Calculated properties

According to r2SCAN, Li2CuW2O8 in P-1 (at 600 K) has a lattice heat conductivity of 2.6 W m⁻¹ K⁻¹, a phonon thermal conductivity of the isotopically pure crystal of 2.6 W m⁻¹ K⁻¹, a lattice thermal conductivity at a grain size of 100 nm of 2.2 W m⁻¹ K⁻¹, a thermal diffusivity of the lattice of 0.73 mm²/s, a volumetric heat capacity at constant volume of 3.54 MJ/(m³ K) and a heat-capacity-weighted anharmonic linewidth-to-frequency ratio in percent of 5.9.

At the r2SCAN+U level, MnIn(BO3)2 in #2 (T = 600 K) shows a lattice thermal conductivity κ_L in the a direction of 7.1 W m⁻¹ K⁻¹, a κ_lat (b axis) of 5.8 W m⁻¹ K⁻¹ and a lattice thermal conductivity κ_l in the c direction of 5.3 W m⁻¹ K⁻¹.

At the r2SCAN level, CdO in #140 (T = 300 K) shows a lattice heat conductivity of 8.1 W m⁻¹ K⁻¹, a phonon thermal conductivity of the isotopically pure crystal of 8.2 W m⁻¹ K⁻¹, a lattice thermal conductivity at a grain size of 100 nm of 4.4 W m⁻¹ K⁻¹, a thermal diffusivity of the lattice of 3.8 mm²/s, a volumetric heat capacity at constant volume of 2.11 MJ/(m³ K) and a heat-capacity-weighted anharmonic linewidth-to-frequency ratio in percent of 4.3.

At the r2SCAN level, Cu2InBSe4 in #82 (T = 300 K) shows a lattice thermal conductivity κ_L in the a direction of 3.4 W m⁻¹ K⁻¹, a κ_lat (b axis) of 3.4 W m⁻¹ K⁻¹ and a lattice thermal conductivity κ_l in the c direction of 3.3 W m⁻¹ K⁻¹.